Within DFT (r2SCAN), BaCa2PBi (space group P4mm) (remark: doubtful) is found to have a directionally averaged hole effective mass (harmonic mean) of 0.906 m₀.

AgHfVO5 (space group C2/c) was studied in DFT (r2SCAN) (remark: doubtful: it relaxed to a cell whose proportions differ from the given one's by over 8%), where its directionally averaged hole effective mass (harmonic mean) equals 3.661 m₀.

Sr3CaS3O (space group P4/mmm) was studied in DFT (r2SCAN), where its directionally averaged hole effective mass (harmonic mean) equals 1.107 m₀ and its highest Γ-point phonon frequency of the simulation cell equals 273.1 cm^-1.

Within DFT (r2SCAN), YScAlN3 (space group C2/m) is found to have a directionally averaged hole effective mass (harmonic mean) of 0.443 m₀.

HfN2O6F2 (space group P-3m1) was studied in r²SCAN+D3(BJ) (remark: doubtful), where its directionally averaged hole effective mass (harmonic mean) equals 2.507 m₀.

Within DFT (r2SCAN), MgZnCdSe2Te (space group Cm) is found to have a directionally averaged hole effective mass (harmonic mean) of 0.412 m₀, a highest Γ-point phonon frequency of the simulation cell of 313.1 cm^-1 and an E_mix (ref. MgZn2Se2Te and MgCd2Se2Te, both P3m1) of 0.453 meV/atom.

HfSn2SiO8 (space group I-4m2) was studied in DFT-PBEsol, where its directionally averaged hole effective mass (harmonic mean) equals 3.173 m₀, its Hill shear modulus equals 59.45 GPa, its Hill-averaged Young's modulus equals 161.2 GPa, its c11 equals 300.9 GPa and its c12 equals 79.67 GPa.

Within DFT (LDA), ordered Cd0.25Mg0.25Zn0.5Te (space group I-4) is found to have a directionally averaged hole effective mass (harmonic mean) of 0.212 m₀.

YZn2SbO6 (space group R3) was studied in SG4 (remark: doubtful), where its directionally averaged hole effective mass (harmonic mean) equals 3.799 m₀.

ordered ZnSn0.5Si0.5As2 (space group I-42m) was studied in DFT (r2SCAN), where its directionally averaged hole effective mass (harmonic mean) equals 0.107 m₀.

LaAlS2 (space group P21/m) was studied in DFT-PBEsol, where its directionally averaged hole effective mass (harmonic mean) equals 0.781 m₀, its Hill shear modulus equals 45.40 GPa, its Hill-averaged Young's modulus equals 112.0 GPa, its highest Γ-point phonon frequency of the simulation cell equals 404.6 cm^-1, its ν (Hill average) equals 0.234 and its longitudinal sound speed in the polycrystalline material equals 5.327 km/s.

Within DFT-PBEsol, Cs2SrCdBr6 (space group Fm-3m) (remark: doubtful) is found to have a directionally averaged hole effective mass (harmonic mean) of 1.343 m₀.

Within DFT-PBEsol, ordered Ge0.5SiSn0.5PbC2 (space group P1) is found to have a directionally averaged hole effective mass (harmonic mean) of 0.136 m₀, a Hill shear modulus of 78.42 GPa, a Hill-averaged Young's modulus of 193.3 GPa, a highest Γ-point phonon frequency of the simulation cell of 732.0 cm^-1, an E_mix (ref. GeSi4C4Sn and GePb4C4Sn, both I-4) of 26.82 meV/atom and a ν (Hill average) of 0.233.

HgPb3S3Se (space group R3m) was studied in DFT-PBEsol, where its directionally averaged hole effective mass (harmonic mean) equals 0.608 m₀.

BaAu2HfSe3S (space group P1) was studied in AM05, where its directionally averaged hole effective mass (harmonic mean) equals 0.513 m₀.

Within DFT-PBEsol, CsBrF2 (space group P63/mmc) (remark: doubtful) is found to have a directionally averaged hole effective mass (harmonic mean) of 3.240 m₀.

Within DFT (r2SCAN), ordered Li3As0.5Sb0.5 (space group P-6m2) is found to have a directionally averaged hole effective mass (harmonic mean) of 0.439 m₀.

As2SSe2 (space group R-3m) was studied in DFT (LDA) (remark: doubtful: the gap is so narrow that the bands may be inverted), where its directionally averaged hole effective mass (harmonic mean) equals 0.221 m₀.

Cs3K3TeS2Se3 (space group R3) was studied in DFT (r2SCAN), where its directionally averaged hole effective mass (harmonic mean) equals 3.212 m₀ and its highest Γ-point phonon frequency of the simulation cell equals 369.2 cm^-1.

ordered K0.5Rb0.5HF2 (space group I422) was studied in DFT-PBEsol (remark: doubtful), where its directionally averaged hole effective mass (harmonic mean) equals 4.889 m₀.

NaScCdH6 (space group P-6) was studied in DFT (r2SCAN), where its directionally averaged hole effective mass (harmonic mean) equals 1.709 m₀.

Al6P5Sb (space group P3m1) was studied in MS-B86bl, where its directionally averaged hole effective mass (harmonic mean) equals 0.288 m₀.

MgYNS (space group P4/mmm) was studied in DFT-PBEsol, where its directionally averaged hole effective mass (harmonic mean) equals 0.325 m₀, its Hill shear modulus equals 80.61 GPa, its Hill-averaged Young's modulus equals 195.5 GPa, its c11 equals 274.9 GPa and its c12 equals 70.31 GPa.

YAsV2O8 (space group I-4m2) was studied in DFT (r2SCAN), where its directionally averaged hole effective mass (harmonic mean) equals 1.514 m₀.